First-principles data

formula	space group	method	result
PdAgKF6	P3m1	r2SCAN meta-GGA	total magnetic moment per atom 0.00 μB/atom
NbSeIBr2	P2/c	r2SCAN meta-GGA	volume per atom 32.8 Å³/atom